First-principles data

Q: What does r2SCAN meta-GGA give for the Mn-Pd-Au compound MnPd<sub>4</sub>Au (space group C2/m, No. 12)?
A: The average Bader charge of Mn is 1.00 e, the average Bader charge of Pd is -0.17 e and the average Bader charge of Au is -0.30 e.

Q: What does r2SCAN meta-GGA give for chromium nickel boride (CrNi<sub>2</sub>B<sub>4</sub>) (space group Immm, No. 71)?
A: The magnetic moment per atom is 0.00 μ_B/atom.